DFT results

wurtzite GaN in P6$_{3}$mc, sulfur–cadmium defect pair (SN–CdGa), charge +1, spin 1/2, about C1 symmetry, nucleus: S with 3 Ga at 2.22 to 2.24 Å and 1 Cd at 2.40 Å, part of the defect, 3.48 Å from the atom with the most spin / HSE (remark: the isotropic part lacks core polarization) / isotropic ³³S hyperfine coupling a: -0.89 MHz / axial ³³S hyperfine coupling b (A∥ = a + 2b): 2.77 MHz